First-principles data

With r²SCAN+rVV10, we obtain for a surface Ru atom (bonded to 9 Ru, and to Cl of the adsorbate; 1.2 Å below the adsorbate-free surface's top heavy atom; one of 3 alike) beside the adsorbed product of the step HfCl4 → HfCl3* + Cl* on (2×2)-O/Ru(0001) (0.25 ML, hcp hollow) (coverage 0.99 per nm²) (remark: the product may have lower forms) a shortest bond length Ru-Ru of 2.58 Å, a longest bond length Ru-Ru of 2.76 Å and a bond length Ru-Cl (to the adsorbate) of 2.48 Å.